First-principles data

HSE06 hybrid DFT run on BaCaCrF7 (No. 13) finished: calculated electronic band gap = 5.96 eV
a learned potential, on a structure that the potential relaxed and DFT didn't run on Ti4Cd3B6 (No. 187) finished: MLIP-relaxed volume (no DFT relaxation) = 11.84 Å3/atom, E_f (MLIP energy and geometry, not DFT-relaxed) = -0.738 eV/atom, ΔE_MLIP vs. competing phases (MLIP-relaxed, not DFT-relaxed) = 2 meV/atom